First-principles data

At the PBE0-D3(BJ)//ωB97X-D3(BJ) level, the gas-phase ligand exchange Ti(N(CH3)2)3Cp + Zn(C2H5)2 → Ti(N(CH3)2)2(C2H5)Cp + Zn(N(CH3)2)(C2H5) (remark: not checked against measurements; part of the path wasn't followed, so the barrier may be higher) shows a transition-state enthalpy at 298 K (relative to the separated reactants, singlet path) of 74.1 kJ/mol.
According to optB88-vdW//rev-vdW-DF2, bond scission in HfBr4* yielding HfBr3* + Br* on Si-terminated HfSi(210) (axes chosen so that b < c < a) (remark: this method puts whole depositions too far uphill) has a reaction energy (each species adsorbed separately) of -0.05 eV.
According to RPBE//r²SCAN+rVV10, the ligand transfer F* + Zn(CH3)2 → CH3* + ZnF(CH3), which hands CH3 to a top Sc atom (originally bonded to 5 F) on ScF3(100) at its fivefold site (1.62 nm² cell) (remark: not checked against measurements) has an adsorption energy before reaction (negative if bound) of 0.32 eV and a reaction energy (from the separated reactants to the separated products, in the surface's lowest form found) of 2.28 eV.
According to ωB97X-D3(BJ), the product complex of the gas-phase ligand exchange Ru(CH2CHCH2)2(cod) + Si2H6 → RuH(CH2CHCH2)(cod) + CH2CHCH2SiH2SiH3 (singlet; cod: 1,5-cyclooctadiene) has an entropy at 298 K and 1 bar relative to the separated reactants of -137.4 J/(mol K), a Ru-Si distance (additional bond between the two reactants) of 2.40 Å, a Ru-Si Mayer bond order (additional bond between the two reactants) of 0.66, a Ru-H distance (additional bond between the two reactants) of 1.62 Å, a Ru-H Mayer bond order (additional bond between the two reactants) of 0.54 and a total Hirshfeld charge on the first reactant's atoms of 0.10 e.
At the r²SCAN molecular dynamics level, the recoil ejection of OH from the surface of hydroxylated monoclinic HfO2(-111), with 2.3 terminal OH, 2.3 bridging OH and 2.3 H2O per nm² (one run with OH recoiling as a unit at an initial 8.088 eV along the outward normal, bound to the surface by 1 O–Hf bond, its O starting 0.56 Å below the uppermost atom, 1.31 nm² supercell at 0 K) (remark: the fragment may still share charge with the slab where its flight was stopped) shows a gain in potential energy (at 5.74 fs) of 0.98 eV, a gain in potential energy (at 11.95 fs) of 2.09 eV, a gain in potential energy (at 17.64 fs) of 2.85 eV, a gain in potential energy (at 25 fs) of 3.59 eV, a gain in potential energy (at 32.88 fs) of 4.09 eV and a gain in potential energy (at 41.33 fs) of 4.56 eV.
According to HSE06 hybrid DFT, N on O's site with added H near the interface of amorphous Al2O3 on β-Ga2O3(-201) (β-Ga2O3, d = 1.1 Å from interface 1) (remark: one site in one model; not checked against measurements) has a binding energy (positive if bound) relative to a free H atom (charge 0 before and after) of 4.23 eV, a binding energy (positive if bound) relative to a free H atom (Fermi level at mid-gap of β-Ga2O3) of 4.23 eV and a binding energy (positive if bound) relative to a free H atom (Fermi level at the CBM of β-Ga2O3) of 3.00 eV.
At the HISS level, a C dangling-bond site backed by three Si and substituted with N, near the Al2O3/4H-SiC(0001) interface (d = 1.0 Å into 4H-SiC, interface 2: Al2O3/C-face 4H-SiC(000-1)) (remark: one site in one model; shallow levels aren't counted) shows a stable charge across the gap of 4H-SiC of 0.00 e.
According to DFT (PBEsol), the band of the O-H stretch of OH bonded to Ga and Hf (one mode per cell) at the reacting site after the step O-H* + HfCl4 → O-HfCl3* + HCl on a-InGaZnO4 with 6.9 surface OH sites per nm² (A_cell = 1.2 nm²) (remark: not checked against measurements; one small patch, and a learned potential made the glass; the product may have lower forms) has an infrared intensity (per cell, field normal to the surface) of 13 km/mol.
At the r²SCAN+rVV10 level, an isolated slab with 6 metal-atom layers built from bulk ferroelectric Pca21 ZrO2 in the (100) orientation (polarization along c, 1×2 supercell of 51 Å², unpassivated, 1 Sr on Zr sites plus 1 V_O, dopants in the central layers) (remark: not checked against measurements; the doped film is only metastable) shows a mean change on doping in the bond vectors of cation layer 1 (counted from the surface, mean of both faces) of 0.22 Å, a mean change on doping in the bond vectors of cation layer 2 (counted from the surface, mean of both faces) of 0.26 Å and a mean change on doping in the bond vectors of cation layer 3 (counted from the surface, mean of both faces) of 0.29 Å.
According to HSE06 hybrid DFT, an In vacancy near the interface of HfO2 on an In-terminated InAs(001) surface (in InAs, 1.0 Å from HfO2/InAs interface 2, lower cation-terminated InAs(001) face, site coordinated by 2 As and 2 O) (remark: one site in one model; the defect moves or rebonds away from this site; this method missed its lab check) has an effective correlation energy U (charge +2) of -0.53 eV, an effective correlation energy U (charge +1) of 0.96 eV and an effective correlation energy U (charge 0) of -0.29 eV.
According to transition-state theory on HSE06-D3(BJ)//r²SCAN+rVV10, the etch step (*Si)Si(OH)3 + H2O(g) + H2O(g) → *SiH + H2O(g) + Si(OH)4(g) (H2O breaking the last Si-Si back bond, with a second H2O as the proton's relay; once the site has reacted with 2 H2O) on Si(100)-(2×1) passivated with one H per dimer atom (two per dimer) (A = 1.18 nm² per surface cell) (remark: r2SCAN+rVV10 missed its lab check on barriers; a higher saddle may lie on the way; the saddle may be that of another motion) has a log10 of the rate constant of crossing the barrier in s⁻¹ (from the adsorbed state, 25 °C) of -7.0, a log10 of the rate constant of crossing the barrier in s⁻¹ (from the adsorbed state, 250 °C) of 1.3 and a log10 of the rate constant of crossing the barrier in s⁻¹ (from the adsorbed state, 600 °C) of 5.6.
At the HSE06 hybrid DFT level, N_O–Ti_In in c-In2O3 (charge +1, spin 1/2, on the In site with 6 O at a mean 2.19 Å, about C1 symmetry, nucleus: Ti with 5 O at 1.90 to 2.19 Å and 1 N at 2.02 Å, part of the defect, 2.02 Å from the atom with the most spin) (remark: this charge is never the stable one) shows a net spin on the atom (in its Voronoi cell) of -0.029 electrons, a net s spin on the atom (in its PAW sphere) of -0.002 electrons, a net p spin on the atom (in its PAW sphere) of -0.003 electrons and a net d spin on the atom (in its PAW sphere) of -0.029 electrons.
At the r²SCAN on HSE06 geometries level, C on O's site next to Li on Ga's site in β-Ga2O3 (C2/m) (charge +1, spin 1/2, on the Ga site with 6 O at a mean 2.00 Å and the O site with 4 Ga at a mean 2.01 Å, about Cs symmetry, nucleus: Ga with 3 O at 1.83 to 1.84 Å and 1 C at 2.01 Å, 2.01 Å from the atom with the most spin) (remark: this charge is never the stable one) shows a quadrupole coupling eQVzz/h of ⁶⁹Ga of -22.7 MHz and a net spin on the atom (in its Voronoi cell) of 0.033 electrons.
At the r²SCAN ΔSCF on r²SCAN+rVV10 geometries level, a Ga atom (bonded to 3 N, and to O of the surface) of intact adsorbed Ga(NMe2)3 on hydroxylated alpha-phase Al2O3 (0001) with 15.3 × 10¹⁴ bridging OH groups per cm² (at a coverage of 0.73/nm²) (remark: not checked against measurements) shows a core-level Ga 2p3/2 binding-energy shift (relative to Ga bonded to 3 N in gaseous Ga(NMe2)3) of -1.05 eV, an initial-state part of the Ga 2p3/2 shift (relative to Ga bonded to 3 N in gaseous Ga(NMe2)3) of -0.43 eV and a final-state (screening) part of the Ga 2p3/2 shift (relative to Ga bonded to 3 N in gaseous Ga(NMe2)3) of -0.62 eV.
At the optB88-vdW on rev-vdW-DF2 geometries level, an ordered monolayer of the thiol C6HF5S (R-SH → RS* + H*, R = pentafluorophenyl, H* on a surface anion) on bare (101) surface of anatase TiO2 (remark: not checked against measurements; a small difference, which magnifies errors) shows a reaction energy per added molecule (on going from 2.07 to 2.58 per nm², negative if favourable) of -1.6 eV and a reaction energy per added molecule (on going from 2.58 to 3.45 per nm², negative if favourable) of -0.9 eV.
According to transition-state theory on RPBE//r²SCAN+rVV10, the reaction InCl3(g) → InCl2* + Cl* (dissociative adsorption; InCl2 goes to the Ge rest atom and Cl to the Ge adatom) at an adatom and the nearest rest atom (bare Ge and bare Ge) on adatom-reconstructed clean Ge(111)-2×2 (lateral cell area of 1.66 nm²) (remark: r2SCAN+rVV10 missed its lab check on barriers; the saddle may be that of another motion) has a log10 of the rate constant of crossing the barrier in s⁻¹ (from the adsorbed state, 300 °C) of 11.1, a log10 of the rate constant of crossing the barrier in s⁻¹ (from the adsorbed state, 400 °C) of 11.2 and a log10 of the rate constant of crossing the barrier in s⁻¹ (from the adsorbed state, 500 °C) of 11.4.
According to PBEsol on r²SCAN+rVV10 geometries, SrO in the rock-salt structure with Mg occupying 1 of the 16 Sr sites in the cell (space group R3m, zero stress, pseudocubic axes with a ≤ b ≤ c) (remark: not checked against measurements) has a mean Born effective charge of Sr along a of 2.44 e, a mean Born effective charge of Sr along b of 2.44 e, a mean Born effective charge of Sr along c of 2.44 e, a mean Born effective charge of Mg along a of 2.10 e, a mean Born effective charge of Mg along b of 2.10 e and a mean Born effective charge of Mg along c of 2.10 e.
At the rev-vdW-DF2 level, Al(CH3)2 adsorbed on Al-terminated RuAl(100) precovered with 13.0 F per nm² (1.07 nm² cell) (remark: this method missed its lab check on clean surfaces; the surface itself rearranges; it binds differently on the clean surface) shows a change in adsorption energy from the clean surface (positive if weaker) of -1.93 eV.
At the r²SCAN-D4//ωB97X-D3(BJ) level, the gas-phase dissociative ionization e⁻ + WO2(OtBu)2 → WO(OtBu)2 + O⁺ + 2 e⁻ (remark: not checked against measurements) shows a thermochemical threshold energy at 0 K of 21.01 eV.
According to rev-vdW-DF2//r²SCAN+rVV10, the reaction Ag* + Cl* + HBr(g) → AgBr* + HCl(g) at a top Ag atom (originally bonded to 4 Cl) on (100) surface of AgCl (A = 1.81 nm² per surface cell) (remark: not checked against measurements; the whole slab distorted, so it may not be the real surface) has a reaction energy of the ligand's uptake of -0.29 eV.
At the HSE06 ΔSCF on r²SCAN+rVV10 geometries level, a surface Al atom (bonded to 3 N, and to F of the adsorbate; level with the adsorbate-free surface's top heavy atom; one of 4 alike) beside reacted MoF6 (split into F4Mo (on Al and N) and 2 × F (on Al)) on clean AlN(10-10) (at a coverage of 1.08/nm²) (remark: its lab check passed, but had no case like this; other products may be lower) shows a core-level Al 2p3/2 binding-energy shift (relative to the substrate's own line) of 0.61 eV.
At the HISS level, interstitial H near the amorphous SiO2/β-Ga2O3(-201) interface (within amorphous SiO2, 1.6 Å off interface 2, attached to 1 O in charge state q = +1, to 1 Ga in charge state q = -1) (remark: one site in one model; one charge is only metastable; the H stays a proton, with its electrons on the stack's own atoms; not converged with the cell's size; its depth differs with its charge; the same calculation in HSE06 missed its lab check) shows a transition level above valence band of β-Ga2O3 (+1/0) of 6.37 eV.
According to r²SCAN ΔSCF on r²SCAN+rVV10 geometries, a Cl atom (bonded to Ta; Cl-Ta 2.28 Å; one of 2 alike) of intact adsorbed TaCl5 on bare CoSi2(111) slab whose topmost trilayer is Si–Co–Si (at a coverage of 0.91/nm²) (remark: not checked against measurements; at best metastable, as a reacted form is lower) has a core-level Cl 2p3/2 binding-energy shift (relative to Cl bonded to Ta in gaseous TaCl5, a mean over 5 such atoms, after adding the adsorbate-free surface's work function) of -2.24 eV, an initial-state part of the Cl 2p3/2 shift (relative to Cl bonded to Ta in gaseous TaCl5, a mean over 5 such atoms, after adding the adsorbate-free surface's work function) of 0.02 eV and a final-state (screening) part of the Cl 2p3/2 shift (relative to Cl bonded to Ta in gaseous TaCl5, a mean over 5 such atoms, after adding the adsorbate-free surface's work function) of -2.26 eV.
According to r2SCAN meta-GGA, an In atom (bonded to 6 O; 2.94 Å from the defect) at an O vacancy (charge 0; the missing O was bonded to 2 In and 1 Ga; nearest metals In at 1.4 Å, Ga at 1.8 Å, In at 2.9 Å, In at 3.3 Å and Zn at 3.5 Å) in amorphous In-Ga-Zn oxide (In:Ga:Zn = 3:1:1) (remark: not checked against measurements; a learned potential made the glass; includes a lasting rearrangement of the glass; with the core hole its sign may differ) has an initial-state In 1s binding-energy shift (relative to its element's mean in the defect-free film) of 0.68 eV and an initial-state In 1s binding-energy shift (relative to the same atom without the defect) of 0.37 eV.